Crystal & Symmetry & System & Method & Remark & Activation energy of diffusion at a fixed vacancy concentration [eV] \\
\hline
AlOs & Pm-3m & Sn diffusion by exchange with a vacancy, substitutional on the Al site, paired with V_Al & RPBE on r2SCAN geometries & the same calculation in r2SCAN missed its lab check; an upper bound & 3.33 \\
tungsten monocarbide & P-6m2 & Cd diffusion by exchange with a vacancy, substitutional on the W site, paired with V_W & RPBE on r2SCAN geometries & the same calculation in r2SCAN missed its lab check & 3.18 \\
iridium monosilicide & Pnma & Ca diffusion by exchange with a vacancy, at a Si lattice site with a paired Si vacancy, cell axes ordered b < a < c & RPBE on r2SCAN geometries & the same calculation in r2SCAN missed its lab check; the whole cell distorts, so it may depend on the cell's size; may not be converged with the cell's size; an upper bound & 0.32 \\
tungsten silicide & I4/mmm & Y diffusion by exchange with a vacancy, substitutional on the W site, paired with V_W & PBEsol on r2SCAN geometries & the same calculation in r2SCAN missed its lab check; may not be converged with the cell's size; an upper bound & 5.86 \\
titanium disilicide & Cmcm & Be diffusion by exchange with a vacancy, replacing silicon, paired with a silicon vacancy, with a < c < b & optB86b-vdW on r2SCAN geometries & the same calculation in r2SCAN missed its lab check & 1.15 \\
trimolybdenum silicide & Pm-3n & Sb diffusion by exchange with a vacancy, substitutional on the Mo site, paired with V_Mo & RPBE on r2SCAN geometries & the same calculation in r2SCAN missed its lab check; an upper bound & 1.30 \\
pentatitanium trisilicide & P63/mcm & Hf diffusion by exchange with a vacancy, substitutional on the Ti site, paired with V_Ti & PBEsol on r2SCAN geometries & the same calculation in r2SCAN missed its lab check; a structure wasn't relaxed in its final electronic state & 2.87 \\
TiRu & Pm-3m & Cd diffusion by exchange with a vacancy, substitutional on the Ti site, paired with V_Ti & r²SCAN & this method missed its lab check; may not be converged with the cell's size; an upper bound & 2.76 \\